r²SCAN on r²SCAN+rVV10 geometries predicts that a surface Ti atom (bonded to 8 Si, and to O of the adsorbate; level with the adsorbate-free surface's top heavy atom) beside intact adsorbed H2O2 on clean (001)-oriented C54 TiSi2 surface (coverage 0.64 per nm²) (remark: the thin slab distorts; the surface is metastable, as it has a lower form; at best metastable, as a reacted form is lower) has a Bader atomic charge q(Ti) in the electronic ground state of 1.32 e and an atoms-in-molecules (AIM) charge on Ti with the core vacancy present and its charge counted of 0.92 e.